Simulation summary

a collision-limit estimate on CCSD(T)//PBE0-D3(BJ) with Lindemann falloff gives the gas-phase reaction cyclo[C(CH3)(SiI3)CHCHCHCH] → MeCp + SiI3 (remark: not checked against measurements) a common logarithm of an upper bound to k in s⁻¹ at 300 °C, N2 bath gas at 100 Pa of -4.5.
a collision-limit estimate on r2SCAN-D4//PBE0-D3(BJ) with Lindemann falloff predicts that the gas-phase reaction ZrCp2Cl2 → ZrCpCl2 + Cp (remark: not checked against measurements) has a common logarithm of an upper bound to k in s⁻¹ at 300 °C, N2 bath gas at 100 Pa of -10.7.
a collision-limit estimate on PBE0-D3(BJ) with Lindemann falloff predicts that the gas-phase reaction Rh(C2H4)2(acac) → Rh(C2H4)2 + acac (acac: acetylacetonate) (remark: not checked against measurements) has a common logarithm of an upper bound to k in s⁻¹ at 300 °C, N2 bath gas at 100 Pa of -10.5.
a collision-limit estimate on r2SCAN-D4//PBE0-D3(BJ) with Lindemann falloff predicts that the gas-phase reaction Al(N(CH3)2)(CH3)2 → Al(N(CH3)2)(CH3) + CH3 (remark: not checked against measurements) has a common logarithm of an upper bound to k in s⁻¹ at 300 °C, N2 bath gas at 100 Pa of -11.1.
a collision-limit estimate on ωB97M(2)//PBE0-D3(BJ) with Lindemann falloff gives the gas-phase reaction HfBr4 → HfBr3 + Br (remark: not checked against measurements) a common logarithm of an upper bound to k in s⁻¹ at 300 °C, N2 bath gas at 100 Pa of -22.7.
a collision-limit estimate on PBE0-D3(BJ) with Lindemann falloff gives the gas-phase reaction Al(CH2CHCH2)(CH3)2 → Al(CH2CHCH2)(CH3) + CH3 (remark: not checked against measurements) a common logarithm of an upper bound to k in s⁻¹ at 300 °C, N2 bath gas at 100 Pa of -11.1.
a collision-limit estimate on PBE0-D3(BJ) with Lindemann falloff predicts that the gas-phase reaction Sc(Me-amd)3 → Sc(CH3NC(CH3)NCH2)(Me-amd)2 + H (Me-amd: N,N'-dimethylacetamidinate) (remark: not checked against measurements) has a common logarithm of an upper bound to k in s⁻¹ at 300 °C, N2 bath gas at 100 Pa of -14.8.
a collision-limit estimate on PBE0-D3(BJ) with Lindemann falloff predicts that the gas-phase reaction WF3 → WF2 + F (remark: not checked against measurements; spin-orbit coupling is treated only roughly; a ground state's spin is unsure) has a common logarithm of an upper bound to k in s⁻¹ at 300 °C, N2 bath gas at 100 Pa of -35.3.
a collision-limit estimate on PBE0-D3(BJ) with Lindemann falloff predicts that the gas-phase reaction Rh(MeCp)(chd) → Rh(cyclo[CH2CHCHCHCHCH])(MeCp) + H (chd: 1,3-cyclohexadiene) (remark: not checked against measurements) has a common logarithm of an upper bound to k in s⁻¹ at 300 °C, N2 bath gas at 100 Pa of -13.1.
a collision-limit estimate on PBE0-D3(BJ) with Lindemann falloff predicts that the gas-phase reaction Al(CH3CH(CH2)CH3)2I → Al(CH3CH(CH2)CH3)(CH3CHCH2)I + CH3 (remark: not checked against measurements) has a common logarithm of an upper bound to k in s⁻¹ at 300 °C, N2 bath gas at 100 Pa of -8.9.
a collision-limit estimate on CCSD(T)//PBE0-D3(BJ) with Lindemann falloff gives the gas-phase reaction SiBr(CH3)3 → SiBr(CH3)2 + CH3 (remark: not checked against measurements) a common logarithm of an upper bound to k in s⁻¹ at 300 °C, N2 bath gas at 100 Pa of -15.9.
a collision-limit estimate on ωB97M(2)//PBE0-D3(BJ) with Lindemann falloff gives the gas-phase reaction Al(iPr-amd)I2 → Al(CH3CH(CH3)NC(CH3)NCHCH3)I2 + CH3 (iPr-amd: N,N'-diisopropylacetamidinate) (remark: not checked against measurements) a common logarithm of an upper bound to k in s⁻¹ at 300 °C, N2 bath gas at 100 Pa of -10.8.
a collision-limit estimate on r2SCAN-D4//PBE0-D3(BJ) with Lindemann falloff gives the gas-phase reaction cyclo[CH(CH3)CH2CH2CH2CH2] → cyclo[CH2CH2CH2CH2CH] + CH3 (remark: not checked against measurements) a common logarithm of an upper bound to k in s⁻¹ at 300 °C, N2 bath gas at 100 Pa of -10.0.
a collision-limit estimate on CCSD(T)//PBE0-D3(BJ) with Lindemann falloff gives the gas-phase reaction CH3CHNH → CH2CHNH + H (remark: not checked against measurements) a common logarithm of an upper bound to k in s⁻¹ at 300 °C, N2 bath gas at 100 Pa of -18.5.
a collision-limit estimate on ωB97M-V//PBE0-D3(BJ) with Lindemann falloff predicts that the gas-phase reaction Al(N(CH3)2)2(CH3) → Al(N(CH3)2)(CH3N)(CH3) + CH3 (remark: not checked against measurements) has a common logarithm of an upper bound to k in s⁻¹ at 300 °C, N2 bath gas at 100 Pa of -12.9.
a collision-limit estimate on ωB97M-V//PBE0-D3(BJ) with Lindemann falloff predicts that the gas-phase reaction Al(CH3CH(CH2)CH3)2F → Al(CH3CH(CH2)CH3)2 + F (remark: not checked against measurements) has a common logarithm of an upper bound to k in s⁻¹ at 300 °C, N2 bath gas at 100 Pa of -44.1.